Task: estimate the r2SCAN meta-GGA result for CaAl2C2 (calcium aluminum carbide) (space group P-3m1) (at 8 GPa).
Answer: relative volume change -5.282 %

Task: estimate the HSE06 hybrid DFT result for ScCd3AlO6 (scandium cadmium aluminum oxide) (space group R3m) (at 16 GPa).
Answer: relative volume change -9.118 %